Nb₃CS₂ (space group P-3m1) | RPBE | near-Fermi-level density of states (DOS, window half-width ≈ 0.4 eV) 0.705 states/eV per atom
Al₃B₅As₈ (space group Cm), -1% (010) biaxial strain | r2SCAN | near-Fermi-level density of states (DOS, window half-width ≈ 0.4 eV) 0.053 states/eV per atom | E_strain 2.578 meV atom⁻¹ | mean in-plane stress (negative in compression) -2.408 GPa